Simulation summary

ωB97M-V/C-PCM//B3LYP-D4 run on the aqueous cleavage of the Hf-O bond of HfF3-OSi(OH)3 (a cluster model of a silicate of Hf) by OH⁻, 3 further explicit waters, etchant at 1 mol/L, hydrolysis (remark: this method missed its lab check; the change with temperature is unreliable; the metal has fewer neighbors than in many solids, so may react far more easily than its film; the metal may hold too few waters; ωB97M-V's barriers on metals are below measured ones; forms with a further bridge, which can be much lower, were left out) finished: decadic logarithm of the Eyring–Polanyi rate per bond in s⁻¹ at 80 °C with etchant at 1 mol dm⁻³ = 2.6
ωB97M-V/C-PCM//B3LYP-D4 run on the aqueous oxidation of the Si-H bond of Si(OSiH3)(SiH3)2-H (a cluster model of silicon's native oxide) by peracetic acid with HF, 3 further explicit waters, etchant at 1 mol/L, its parts already together, multistep oxidation (remark: this method missed its lab check; the change with temperature is unreliable) finished: log10 of the per-bond transition state theory rate in s⁻¹ at 80 °C with 1 M preformed etchant complex = -6.7